First-principles data

compound & symmetry & case & functional & minimum direct G0W0 band gap (r2SCAN starting point) [eV] & smallest vertical gap minus band gap by single-shot GW on r2SCAN orbitals [eV] \\
\hline
ZnGeAsP & I2$_1$2$_1$2$_1$ & start: r²SCAN & G₀W₀@r²SCAN & 1.77 & 0.04 \\